Computed values

half-Heusler ScAuSn (ε_[001] = +3%, uniaxial) was studied in GW (G0W0@PBE) (remark: doubtful: the gap is so narrow that the bands may be crossed or inverted), where its computed direct band gap equals 1.169 eV.
Within PBEsol, ThCoGa4 (space group Cmcm, no. 63) (ε_[001] = -4.5%, uniaxial) is found to have a volume per atom of 17.0 Å³/atom.
ordered W0.5Mo0.5 (space group C2/m, no. 12) was studied in PBEsol, where its lattice constant a equals 5.438 angstrom, its b-axis length equals 17.76 angstrom, its unit-cell parameter c equals 2.727 angstrom, its calculated density equals 14.98 g/cc, its average nearest-neighbor distance equals 2.715 angstrom and its conventional-cell β equals 109.5 °.
Within GFN1-xTB (tight binding), NbMoS4 (space group P-6m2, no. 187) (remark: without LO-TO splitting) is found to have a highest phonon wavenumber at q = 0 (without LO–TO splitting) of 398 cm-1.
Within r²SCAN, MnTaO2S2 (space group Pm, no. 6) (at 8 GPa) is found to have an electronic DOS in a window of about ±0.2 eV centered on the Fermi energy of 0.146 states/eV per atom, a spin polarization around the Fermi energy of 77.90 % and a maximum site-projected spin moment of 3.829 μ_B.
ordered Nb0.5Ta0.5Co (space group P4/mmm, no. 123) was studied in revPBE, where its computed energy band gap equals 0.00 eV.
PbGe2SiO8 (space group Cmmm) (on the lattice of SnGe2SiO8) was studied in PBEsol, where its computed direct band gap equals 1.198 eV.
Within LDA, ordered GaSe0.5S0.5 (space group P3m1, no. 156) (remark: doubtful: it includes the strain energy of another functional's geometry) is found to have a ΔHf of -0.61 eV atom⁻¹.
face-centered cubic Co was studied in PBE, where its θD from elastic constants equals 501.9 K. Experiment gives it a Debye temperature of 410 K (cubic).
Within MACE-MPA-0 (machine-learned potential), TiSi4C5 (space group R3m, no. 160) is found to have a lowest ω_opt(Γ) (< 0 if imaginary) of 110.9 cm-1.
ZrVN2 (space group P-6m2, no. 187) was studied in PBEsol (remark: doubtful), where its Fermi-surface average of vF equals 2.990 10⁵ m/s.
ordered AlP0.5As0.5 (space group R3m, no. 160) was studied in r²SCAN (remark: doubtful: it includes the strain energy of another functional's geometry), where its ΔHf equals -0.68 eV atom⁻¹.
ScLuF6 (space group P2/m, no. 10) was studied in PBEsol, where its lowest ω_opt(Γ) (< 0 if imaginary) equals -80.17 cm-1, its average ε∞ equals 2.664 and its long-wavelength refractive index n∞ averaged over polarisation directions equals 1.632.
Within PBEsol, TiSi3O8 (space group Cmmm, no. 65) is found to have a computed energy band gap of 1.71 eV.
RhPtAl2 (space group C2/m, no. 12) (using the RhCuAl2 cell parameters) was studied in PBE, where its electronic DOS in a window of about ±0.2 eV centered on the Fermi energy equals 0.522 states/eV per atom and its Fermi-surface average of vF equals 5.619 10⁵ m/s.
rutile TiO2 ((001) in-plane biaxial strain of -0.75%) was studied in PBE, where its lowest ω_opt(Γ) (< 0 if imaginary) equals -71.68 cm-1, its average ε∞ equals 7.967 and its long-wavelength refractive index n∞ averaged over polarisation directions equals 2.822. In the lab, unstrained TiO2 (rutile, P42/mnm) shows an electronic permittivity of 7 (single crystal, direction not clearly stated) and a refractive index of 2.6 (single crystal, at 1000 nm).